Formula & Space group & Case & Theory & Remark & EA [eV] & experiment \\
\hline
CsGaBr$_{4}$ & Pnma & (100) face, 18.2 Å slab & r2SCAN & - & 2.8 & - \\
BaPdS$_{2}$ & Cmcm & (110) face, 11.3 Å slab & HSE06 & - & 2.5 & - \\
PH$_{4}$Br & P4/nmm & ultrathin sheet, number of layers: 3 & HSE06+D3 & - & 3.2 & - \\
KOsF$_{6}$ & R-3 & (11-20) face, 11.3 Å slab & optB86b-vdW & - & 6.4 & - \\
CuInS$_{2}$ & Pnma & (100) face, 12.8 Å slab & r²SCAN+D3(BJ) & - & 4.8 & CuInS2 (chalcopyrite, I-42d): electron affinity = 4.04 eV \\
LiInSe$_{2}$ & R-3m & (11-20) face, 11.7 Å slab & HSE06 & - & 3.9 & - \\
InGaSe$_{3}$ & Cc & (010) face, 11.9 Å slab & SOGGA & - & 4.5 & - \\
RbZnP & P-6m2 & (11-20) face, 6.1 Å slab & SG4 & - & 2.3 & - \\
Ga$_{2}$NP & Pmc2$_{1}$ & (110) face, 12.1 Å slab & LDA & - & 4.4 & - \\
Cu$_{2}$CdSiS$_{3}$Se & Cm & (010) face, 15.5 Å slab & r²SCAN+D3(BJ)-ATM & - & 4.1 & - \\
GaAl$_{2}$AsSb$_{2}$ & I-4m2 & (100) face, 10.6 Å slab & HSE06 & - & 4.1 & - \\
ordered Mg$_{0.25}$Hg$_{0.75}$Se$_{0.25}$Te$_{0.75}$ & R3m & (11-20) face, 4.5 Å slab & HSE06 & - & 3.5 & - \\
HgZnSSe & Pm & (010) surface, 10.1 Å film & r2SCAN & - & 4.3 & - \\
LaInO$_{3}$ & P6$_{3}$/mmc & (11-20) face, 7.6 Å slab & r2SCAN & - & 2.6 & - \\
CaAuSb & P63mc & (11-20) surface, 7.0 Å film & HSE06 & - & 3.7 & - \\
BeZn$_{3}$Se$_{4}$ & R3m & (11-20) face, 3.9 Å slab & HSE06 & - & 2.9 & - \\
K$_{2}$MoO$_{2}$S$_{2}$ & C2/c & (001) face, 4.1 Å slab & PBEsol & - & 3.1 & - \\
ordered Sn$_{0.5}$Ge$_{0.25}$Si$_{0.25}$ & Ama2 & (100) face, H-capped slab of thickness 8.5 Å & SG4 & - & 3.5 & - \\
ordered WSe$_{1.5}$Te$_{0.5}$ & P2/m & ultrathin sheet, 1 layer thick & HSE06+D3(BJ) & doubtful & 3.7 & - \\
Hf$_{2}$SnS$_{5}$Se & - & ultrathin sheet & HSE06 & - & 5.3 & - \\
ordered Cd$_{0.2}$Zn$_{0.8}$Te & I-4 & (100) face, 14.6 Å slab & r2SCAN & - & 3.9 & - \\
BaWO4 & P21/m & (001) surface, 21.8 Å film & SOGGA & doubtful: the result may owe much to the strain of another method's geometry & 3.3 & - \\
SnGe$_{2}$ & Cmcm & (110) face, H-capped slab of thickness 8.2 Å & LDA & - & 3.8 & - \\
AlPSe$_{3}$ & R3 & ultrathin sheet, number of layers: 2 & vdW-DF3-opt2 & doubtful & 4.2 & - \\